{"compound": "Al4In2Ag3Li3Se12", "space_group": "I-4", "method": "r²SCAN+D3(BJ)", "Ag3InAl2Se6–Li3InAl2Se6 mixing energy (I-4 endmembers as reference) [meV/atom]": -2.304}